{"compound": "sapphire (Al₂O₃)", "system": "Ge_Al-Zr_Al complex, lowest formation energy configuration for each q", "method": "hybrid DFT (HSE06)", "remark": "the supercell may bias an open shell's anisotropy; not checked against measurements", "shift of the defect formation energy on -1.5% hydrostatic volume change, q = -1, Fermi level pinned at the valence band maximum [meV]": 581, "shift of the defect formation energy on +1.5% hydrostatic volume change, q = -1, Fermi level pinned at the valence band maximum [meV]": -568, "formation energy at -2% (001) biaxial strain relative to the unstrained crystal, charge state -1, Fermi level at the valence band maximum [meV]": 1577, "formation energy at +2% (001) biaxial strain relative to the unstrained crystal, charge state -1, Fermi level at the valence band maximum [meV]": -1722, "strain-induced shift in formation energy for charge state q = -1 with E_F at the valence band maximum, uniaxial stress along [100], ε = -1% [meV]": 265, "strain-induced shift in formation energy for charge state q = -1 with E_F at the valence band maximum, uniaxial stress along [100], ε = +1% [meV]": -312}
{"compound": "m-O₂Zr", "system": "Mo_Zr, lowest formation energy configuration for each q", "method": "hybrid DFT (HSE06)", "remark": "not checked against measurements", "shift of the defect formation energy on -1.5% hydrostatic volume change, q = +2, Fermi level pinned at the valence band maximum [meV]": -100, "shift of the defect formation energy on +1.5% hydrostatic volume change, q = +2, Fermi level pinned at the valence band maximum [meV]": 51, "formation energy at -2% (001) biaxial strain relative to the unstrained crystal, charge state +2, Fermi level at the valence band maximum [meV]": -488, "formation energy at +2% (001) biaxial strain relative to the unstrained crystal, charge state +2, Fermi level at the valence band maximum [meV]": 232, "strain-induced shift in formation energy for charge state q = +2 with E_F at the valence band maximum, uniaxial stress along [100], ε = -1% [meV]": -100, "strain-induced shift in formation energy for charge state q = +2 with E_F at the valence band maximum, uniaxial stress along [100], ε = +1% [meV]": 94}